First-principles data

crystal; space group; functional; reflectivity at 450 nm [%]; reflectivity at 550 nm [%]; reflectivity at 633 nm [%]; reflectivity at 650 nm [%]
VZn; Cmme; r2SCAN; 57; 56; 53; 53
Y-Ru-Zn compound YRuZn; Imma; r2SCAN; 55; 59; 61; 61
Y5Mg4Ru; P4/mmm; r2SCAN; 49; 50; 52; 52
NbV5Ir2; P-4m2; r2SCAN; 63; 66; 66; 67
Sc-Nb-Ru compound ScNb2Ru3; P4/mmm; r2SCAN; 57; 55; 55; 55
Sc4GeN3; P63/mmc; r2SCAN; 34; 37; 44; 45
Ca-Sc-In compound CaSc3In4; R-3m; r2SCAN; 55; 54; 53; 54
SrAgAu10; Pmmm; r2SCAN; 50; 57; 58; 57
Sr-Cu-Ga compound Sr3Cu2Ga9; Immm; r2SCAN; 62; 61; 61; 61
scandium zirconium ruthenium silicide (Sc2ZrRu5Si2); P4/mbm; r2SCAN; 51; 49; 47; 47
Eu-Co-Al compound EuCo2Al9; P6/mmm; r2SCAN; 55; 59; 59; 59
Ni2GeP; Pnma; r2SCAN; 49; 56; 61; 62
Nb4Ga2CN; P-3m1; r2SCAN; 53; 51; 53; 54
Sr2Pd3PtGe4; P-4m2; r2SCAN; 47; 64; 70; 70
V-Co-In compound VCo3In2; P4/mmm; r2SCAN; 55; 54; 52; 53
Li6Au5Cd; Immm; r2SCAN; 81; 82; 79; 79
Sr-Mg-In compound Sr3MgIn; Cmcm; r2SCAN; 56; 52; 59; 62
Ag-Au compound Ag4Au5; I4/mmm; r2SCAN; 37; 88; 93; 93
Ir-Pt-In compound Ir4PtIn5; P4/mmm; r2SCAN; 43; 46; 52; 53
HfNbCAs; P-6m2; r2SCAN; 42; 47; 55; 56
strontium nickel antimonide (SrNi5Sb3); Cmcm; r2SCAN; 37; 53; 57; 57
La2YPdPt2Sn3; Amm2; r2SCAN; 48; 48; 56; 57
Hf-V-Fe compound Hf4VFe5; P4/mmm; r2SCAN; 48; 51; 52; 52
Ti-Mo-Rh compound Ti3MoRh2; P4/mmm; r2SCAN; 50; 56; 61; 61
Zr-Rh-In compound Zr2Rh3In; P-3m1; r2SCAN; 46; 42; 40; 40
La-Au-Ga compound LaAu2Ga2; P4/nmm; r2SCAN; 46; 59; 58; 58
Mg-Zn-Al compound Mg3ZnAl; C2/m; r2SCAN; 84; 83; 81; 80
Ni-Pd-Al compound NiPd3Al4; P4/mmm; r2SCAN; 35; 32; 61; 68
Ca-La-In compound CaLaIn2; P4/mmm; r2SCAN; 60; 64; 62; 62
BaNi3Au2; P6/mmm; r2SCAN; 49; 54; 56; 55
Sc5Rh6Au; Immm; r2SCAN; 40; 45; 51; 53
TaRhIrCu; F-43m; r2SCAN; 55; 48; 49; 48